Formula & Case & Method & Remark & Result \\
\hline
H interstitial in the interfacial region of amorphous SiO$_2$ on the (010) surface of β-Ga$_2$O$_3$ & z = 3.4 Å into a-SiO$_2$ (z = 0 at interface 1), nearest bonded atoms 1 O at q = +1 and 1 Si at q = -1 & HSE & one site in one model; a metastable level; its depth differs with its charge; this method missed its lab check & (0/-1) CTL referenced to the VBM of β-Ga$_2$O$_3$ 2.66 eV; transition level below conduction band of β-Ga2O3 (0/-1) 1.53 eV; E(0/-1) − E$_V$, with E$_V$ of amorphous SiO$_2$ 3.05 eV; E$_C$ − E$_t$ (0/-1, a-SiO$_2$) 4.42 eV \\
O vacancy plus H close to the interface between amorphous Al$_2$O$_3$ and β-phase Ga$_2$O$_3$($\bar{2}$01) & distance from interface 1 into the amorphous Al$_2$O$_3$: 3.1 Å & TASK & one site in one model; the passivant doesn't stay bonded at the defect; includes a wider rearrangement of the stack; its depth differs with its charge; the same calculation in HSE06 missed its lab check & (+3/+1) CTL referenced to the VBM of β-Ga$_2$O$_3$ 2.50 eV \\